First-principles data

Rb4P2S6 (#14) by r2SCAN+rVV10 shifted to the HSE06 gap => refractive index at long wavelengths 1.94, electronic permittivity 3.77, refractive index at 589 nm 2.00, birefringence at long wavelengths 0.063, birefringence at 589 nm 0.068, Abbe number 21
Te2Se (#164) by r2SCAN+rVV10 => resistivity times mean free path along worst axis 25.6 ×10⁻¹⁶ Ω m²
IrPt2Cu (#166) by r2SCAN => mean interband ε2 from 800 to 2500 nm 85
AuGaSn2 (#160) by r2SCAN => colour CIELAB (L*) 88, colour CIELAB (a*) 3, colour CIELAB (b*) 0.00, colour CIELAB (C*) 3
HoYCr2O8 (#22) by r2SCAN+U (remark: 4f levels left out) => energy above hull 1 meV/atom, density 5.15 g/cm³, net moment without 4f moments 2 μB per formula unit
TlRu(HF2)F4 (#1) by r2SCAN => net magnetic moment 0.0 μB per atom
RaIrF6 (#148) by HSE06 => calculated band gap 2.2 eV
TiSe2I2 (#2) by r2SCAN+rVV10 => energy above hull 22 meV/atom, cohesive energy 3.44 eV/atom, density 5.09 g/cm³, formation energy with spin-orbit coupling -0.789 eV/atom
Ni4Al3Si (R3) by r2SCAN => interband ε2 (0.5 eV) 5.4, interband ε2 (0.75 eV) 11, interband ε2 (1 eV) 29, interband ε2 (1.25 eV) 28, interband ε2 (1.5 eV) 21, interband ε2 (2 eV) 16
Pt6AlGe (#121) by r2SCAN => permittivity at 633 nm (ε1) 5.9, permittivity at 633 nm (ε2) 30
Li2MnV(PO4)2F2 (P-1) by r2SCAN+U shifted to the HSE06 gap => refractive index at long wavelengths 1.76, electronic permittivity 3.08, refractive index at 589 nm 1.87, birefringence at long wavelengths 0.266, birefringence at 589 nm 0.496, onset of direct absorption at 1 per μm 2.55 eV
Nb2IrSi2 (#12) by r2SCAN => elastic constant (C44) 138 GPa, elastic constant (C55) 104 GPa, elastic constant (C66) 115 GPa, elastic constant (C15) 27.9 GPa, elastic constant (C25) -2.4 GPa, elastic constant (C35) 2.5 GPa
MgAuIn2 (#63) by r2SCAN => shear modulus 20.5 GPa, Young's modulus 56.1 GPa, Poisson ratio 0.37, density 8.55 g/cm³, hydrostatic bulk modulus 69.7 GPa, universal anisotropy index 2.2
Y3Ga5ZrO14 (#150) by r2SCAN => electron density of states mass 0.44 m_e, effective density of conduction states at 300 K 7.3e+18 per cm³, distance to the next conduction band 1.02 eV, hole mass 5.1 m_e, hole density of states mass 12 m_e, effective density of valence states at 300 K 1e+21 per cm³
Eu2PdZn (#26) by r2SCAN => plasma frequency 2.77 eV, rms Fermi velocity 3.58 ×10⁵ m/s, resistivity times mean free path 24.8 ×10⁻¹⁶ Ω m², lowest plasma frequency 2.44 eV, highest plasma frequency 3.15 eV, resistivity times mean free path along best axis 19.2 ×10⁻¹⁶ Ω m²
MgPd4Zn2Ge (#123) by r2SCAN => width of hyperbolic range 0.00 eV, mean interband ε2 from 800 to 2500 nm 24
Ca2Pd2Ag (#15) by r2SCAN => mean Bader charge (Ca) 1.36 e, mean Bader charge (Pd) -1.04 e, mean Bader charge (Ag) -0.64 e
Sr2Ag4SnSb3 (P-4m2) by r2SCAN+rVV10 => wavelength (dip in reflectance) 530 nm, reflectance (dip in reflectance) 35 %
Na3(HSO4)(SO4) (P21/c) by r2SCAN => bulk modulus 39 GPa
Sr2La2CoW2O12 (R-3m) by HSE06 => calculated band gap 2.9 eV
ZnGaSn (#216) by r2SCAN => nearest neighbours (Zn–Ga) 2.75 Å, nearest neighbours (Zn–Sn) 2.75 Å
Pt4GaSi (P4/mmm) by r2SCAN => nearest neighbours (Pt–Si) 2.46 Å, nearest neighbours (Pt–Ga) 2.52 Å
LaFeCoC2 (#119) by r2SCAN => states at the Fermi level per eV per atom of its element (La 5d) 0.48, states at the Fermi level per eV per atom of its element (La 4f) 0.10, states at the Fermi level per eV per atom of its element (Fe 3d) 0.55, states at the Fermi level per eV per atom of its element (Co 3d) 0.37, states at the Fermi level per eV per atom of its element (C 2p) 0.14
Tl3Mg2PaSe6 (C2/m) by HSE06 => calculated band gap 1.8 eV
Y3CuAl4 (#59) by r2SCAN => formation energy -0.4 eV per atom
LaIn3S6 (#11) by r2SCAN => electrons per atom (filled shells, La 5d) 1.8, electrons per atom (filled shells, La 4f) 0.2, band centre from the valence band top (filled shells, La 4f) -1.58 eV, electrons per atom (filled shells, In 5s) 0.9, band centre from the valence band top (filled shells, In 5s) -5.94 eV, electrons per atom (filled shells, In 5p) 1.5
Ba5Ni (Cm) by r2SCAN => site moments (Ni) -0.03 μB
Hf4MoGe3 (#140) by r2SCAN => interband ε2 (3 eV) 16, interband ε2 (5 eV) 10
Y6CoRh2 (#14) by r2SCAN => electrons per atom (filled shells, Y 4d) 2.0, band centre from the Fermi level (filled shells, Y 4d) -1.84 eV, electrons per atom (filled shells, Co 3d) 8.0, band centre from the Fermi level (filled shells, Co 3d) -1.72 eV, electrons per atom (filled shells, Rh 4d) 8.5, band centre from the Fermi level (filled shells, Rh 4d) -2.57 eV
DyMn6Ge6 (#191) by r2SCAN => bulk modulus 134 GPa
CaLa2CrO6 (#2) by r2SCAN+U => elastic constant (C44) 83.3 GPa, elastic constant (C55) 74.1 GPa, elastic constant (C66) 65.7 GPa, elastic constant (C14) 12.0 GPa, elastic constant (C15) -18.9 GPa, elastic constant (C16) 35.5 GPa
TlCeMo2O8 (#164) by r2SCAN+U => mean Bader basin volume (Tl) 29.8 Å³, mean Bader basin volume (Ce) 19.0 Å³, mean Bader basin volume (Mo) 11.4 Å³, mean Bader basin volume (O) 19.8 Å³